Calculated properties

isolated Cu adatom on Cu(100) with 0.25 ML of Mo substituted into the surface layer by DFT-PBEsol (remark: the added element's arrangement is assumed) => shortest adatom–Cu bond length at the global-minimum site 2.38 angstrom, adatom z coordinate at its ground-state site, with the clean surface's topmost atom at z = 0 1.45 angstrom, Bader charge at the lowest-energy site -0.09 e, adatom local spin magnetic moment, magnitude, by Hirshfeld analysis at the energetically most favorable site 0.06 Bohr magnetons